First-principles data

copper (Cu) (#225), decohesion at a (111) layer of manganese atoms substituting for copper, Mn coverage 9.04 atoms nm⁻² or 1 per 2 primitive 1×1 cells, no net cell charge, cleavage through a 2.06 Å interlayer gap by r²SCAN (remark: not checked against measurements) => change in the rigid work of separation per Mn atom (from the pure crystal's) -0.01 eV, peak traction (in rigid separation) 22.2 GPa, relative change in the peak traction (from the pure crystal's) -0.3 %